First-principles data

crystal, space group, case, functional, remark, result, expt.
NiAs, Fm-3m, -, PET-OMat-S (machine-learned potential), -, energy relative to the P63/mmc structure 255.7 meV/atom, -
Ni5Co4Fe2Mn, "Pmmm, #47", "ε_[001] = +2.4%, uniaxial", MEAM (force field), -, volume 11.3 Å³ per atom, -
rock-salt SnP, "Fm-3m, #225", -, DFT (LDA), without LO-TO splitting, highest zone-center phonon frequency 138 cm⁻¹, -
Sn2Ag3Co3, "R3m, #160", -, WC, -, density of states within about 0.2 eV of the Fermi level 0.815 states/eV per atom; spin polarisation near the Fermi level -48.12 %; largest spin moment on one atom 1.536 μB, -
TaTi2LaO8, "I-4m2, #119", -, DFT-PBEsol, -, volume 13.0 Å³ per atom, -
CdNaP, "P6_3mc, #186", -, DFT-PBEsol, -, volume 25.0 Å³ per atom, -
HfTiO4, "Cmmm, #65", -0.8% (001) biaxial strain, SevenNet-l3i5 (machine-learned potential), -, "energy relative to the unstrained cell 1.595 meV/atom; mean in-plane stress, positive in tension -2.758 GPa", -
GaS, P-6m2, -, PBE+D3(BJ), -, lattice constant a 3.608 Å; lattice constant c 15.38 Å; density 3.900 g/cm³; mean distance to the nearest neighbour 2.355 Å; shortest distance from Ga to another atom 2.355 Å, GaS (P63/mmc): density 3.86 g/cm³ (298 K)
monoclinic TaRbO3, -, "+3.6% [010] uniaxial strain, lateral dimensions fixed", DFT-PBEsol, -, mean distance to the nearest neighbour 2.105 Å; shortest distance from O to its first shell of neighbours 1.824 Å; longest distance from O to its first shell of neighbours 2.098 Å, -
zinc-blende BiIn, -, -, DFT-r2SCAN, doubtful, density of states within about 0.2 eV of the Fermi level 0.042 states/eV per atom, -
Ga2BAs3, "P3m1, #156", at a pressure of 1.5 GPa, DFT-HSE06, -, computed band gap 0.84 eV, -
Al2GaIn2As5, "R3m, #160", -3% (11-20) biaxial strain, PBE0, -, computed band gap 1.65 eV, -
AuInBr2, "P3m1, #156", -, PBE+D3(BJ), doubtful, density of states within about 0.2 eV of the Fermi level 0.087 states/eV per atom, -
MnFePtCo, P4mm, -4.5% uniaxial strain along [001], DFT-PBE, -, computed band gap 0.00 eV, -
Ag5AuSn2, Pm, -, PET-OMat-S (machine-learned potential), -, bulk modulus 73 GPa, -
NiIrRuSi6, "I4mm, #107", at a pressure of 4.5 GPa, DFT-PBEsol, -, volume 14.0 Å³ per atom, -
Ga3AlP4, P-4m2, -, GFN1-xTB (tight binding), -, bulk modulus 70 GPa, -
PbZnSc2, "P4/mmm, #123", -, DFT-PBEsol, -, formation energy -0.37 eV per atom, -
RbGeBrI2, Cm, +1.2% uniaxial strain along [001], DFT-PBE, -, volume 45.0 Å³ per atom, -
CdMgS2, "P3m1, #156", "+1% [1-100] uniaxial strain, lateral dimensions fixed", DFT-PBE, -, lowest optical phonon at the zone centre (negative if imaginary) 65.84 cm⁻¹; mean electronic relative permittivity 4.902; long-wavelength refractive index (mean over directions) 2.214, -
MoWNbSi6, "Fmm2, #42", -, DFT-PBEsol, -, density of states within about 0.2 eV of the Fermi level 0.284 states/eV per atom, -
LiNbO3-type ZnGeO3, "R3c, #161", +1% (0001) biaxial strain, PET-MAD-S 1.6 (machine-learned potential), -, volume 9.6 Å³ per atom, -
Nb3Ti2HfN6, "C2/m, #12", "ε_[001] = -2%, uniaxial", SevenNet-0 (machine-learned potential), -, volume 10.7 Å³ per atom, -
Ti2N2Se, "Cmc2_1, #36", -, SevenNet-l3i5+D3(BJ) (machine-learned potential), without LO-TO splitting, highest zone-center phonon frequency 791 cm⁻¹, -